Computed values

trigonal AcPdSbH (P3m1, trigonal) by DFT-r2SCAN → mean atomic volume 21.1 Å^3/atom
orthorhombic CuAgAuZn₂ (Cmcm, orthorhombic) by DFT-r2SCAN → density of states at the Fermi level 0.24 per eV per atom
orthorhombic Pd₁₃Au₃ (Amm2, orthorhombic) by DFT-r2SCAN → mean atomic volume 15.4 Å^3/atom
cubic Tl₂CrCl₆ (Fm3̄m, cubic) by DFT-HSE06 → calculated VBM–CBM gap 0.00 eV